Compound	Symmetry	Theory	Result
SnV3O8	P1	Boltzmann equation in r²SCAN+U	relative contribution of phonon coherences to the lattice thermal conductivity at 300 K (BTE, r2SCAN+U) 4.00 %; mean fractional phonon linewidth ⟨Γ/ω⟩ at T = 300 K from r²SCAN+U 1.3 %
Ni5O8	Imm2	Boltzmann equation in r²SCAN+U	relative contribution of phonon coherences to the lattice thermal conductivity at 300 K (BTE, r2SCAN+U) 2.97 %; mean fractional phonon linewidth ⟨Γ/ω⟩ at T = 300 K from r²SCAN+U 1.3 %
Sr2Y4Cu2Fe2O13	C2/c	Boltzmann equation in r²SCAN+U	relative contribution of phonon coherences to the lattice thermal conductivity at 300 K (BTE, r2SCAN+U) 24.46 %; mean relative phonon linewidth at 300 K (BTE, r2SCAN+U) 2.65 %
MnScO3	P6_3cm	Boltzmann equation in r²SCAN+U	relative contribution of phonon coherences to the lattice thermal conductivity at 300 K (BTE, r2SCAN+U) 8.53 %; mean relative phonon linewidth at 300 K (BTE, r2SCAN+U) 1.95 %